rhombohedral potassium sodium niobate in R3m was studied in PBE, where its effective mass of electrons equals 0.94 mₑ.
rhombohedral Al2CS in R3m was studied in r2SCAN, where its effective mass of electrons equals 0.33 mₑ.
Within GFN1-xTB (tight binding), monoclinic GeSi5N8 in Pm ((001) in-plane biaxial strain of +0.75%) is found to have an effective mass of electrons of 0.92 mₑ.
Within r2SCAN+D4, monoclinic indium oxide in C2/m (+2% biaxial strain in (100), no Poisson relaxation) is found to have an effective mass of electrons of 0.17 mₑ. In the lab, unstrained In2O3 (Ia-3) shows an electron mass of 0.3 m_e (density-of-states).